Simulation summary

| Formula | Symmetry | Case | Theory | Result | lab value |
|---|---|---|---|---|---|
| tetragonal Pt4Ag3 | I4/mmm | - | LDA | density of states within about 0.2 eV of the Fermi level 1.033 states/eV per atom | - |
| AgCuSe | P63/mmc | on the lattice of NaCuSe | PBEsol | density of states within about 0.2 eV of the Fermi level 0.088 states/eV per atom | - |
| C40 TaSi2 | P6_422 | - | PBEsol | density of states within about 0.2 eV of the Fermi level 0.369 states/eV per atom | - |
| Ag4Au5Cu | P2/m | - | HSE06 | density of states within about 0.2 eV of the Fermi level 0.205 states/eV per atom | - |
| TiCu2Ga5 | I4/mmm | +1% biaxial strain in the (001) plane, other dimensions held | r2SCAN | density of states within about 0.2 eV of the Fermi level 0.284 states/eV per atom; energy relative to the unstrained cell 2.193 meV/atom; mean in-plane stress, positive in tension 2.350 GPa | - |
| CrB-type VB | Cmcm | -1.5% uniaxial strain along [010] | PBEsol | density of states within about 0.2 eV of the Fermi level 0.296 states/eV per atom; mean Fermi velocity 3.982 10⁵ m/s; energy relative to the unstrained cell 4.236 meV/atom; uniaxial stress, positive in tension -10.24 GPa | - |
| TiPt2S2Se4 | P3m1 | - | LDA | density of states within about 0.2 eV of the Fermi level 0.210 states/eV per atom | - |
| orthorhombic Zr2FeRh | Cmmm | - | mBEEF | density of states within about 0.2 eV of the Fermi level 0.564 states/eV per atom; spin polarisation near the Fermi level 27.51 %; largest spin moment on one atom 1.757 μB | - |
| orthorhombic La5Sb4As | Immm | - | r2SCAN | density of states within about 0.2 eV of the Fermi level 0.072 states/eV per atom | - |
| hexagonal Ti6Cd2P | P-62m | - | MGGAC | density of states within about 0.2 eV of the Fermi level 1.091 states/eV per atom | - |
| MgCoCuZn | Pmmm | on the lattice of MgRhCuZn | PBEsol | density of states within about 0.2 eV of the Fermi level 0.563 states/eV per atom; mean Fermi velocity 3.331 10⁵ m/s; largest spin moment on one atom 0.000 μB | - |
| L21 MnPd2In | - | +3% (001) biaxial strain | LDA (VWN) | density of states within about 0.2 eV of the Fermi level 0.555 states/eV per atom; mean Fermi velocity 5.670 10⁵ m/s; spin polarisation near the Fermi level -31.00 %; largest spin moment on one atom 3.818 μB | unstrained MnPd2In (cubic, Fm-3m): ordered moment = 4.3 μB (for Mn, 4.2 K) |
| tetragonal TiTaNiCu2 | P4/nmm | -1.2% (110) biaxial strain | mTASK | density of states within about 0.2 eV of the Fermi level 0.431 states/eV per atom | - |
| tetragonal FeIr4Ni4 | I4/mmm | - | PBEsol | density of states within about 0.2 eV of the Fermi level 1.215 states/eV per atom; spin polarisation near the Fermi level 4.77 %; largest spin moment on one atom 2.357 μB | - |
| hexagonal Cd3Y3AgCuZn | P-6 | - | HSE06 | density of states within about 0.2 eV of the Fermi level 0.512 states/eV per atom | - |
| tetragonal NbRu2Al | P4/mmm | - | r2SCAN | density of states within about 0.2 eV of the Fermi level 0.291 states/eV per atom; mean Fermi velocity 4.662 10⁵ m/s | - |